First-principles data

Zr2Ni2InSb (I-42d) was studied in DFT-r2SCAN, where its Vzz(Zr) equals -2.39 ×10²¹ V/m², its Zr-site field-gradient asymmetry parameter equals 0.93, its magnitude of the Zr quadrupole coupling constant equals 10.2 MHz, its frequency of the uppermost Zr NQR line equals 2.72 MHz, its Vzz(Ni) equals 2.13 ×10²¹ V/m² and its Ni-site field-gradient asymmetry parameter equals 0.96.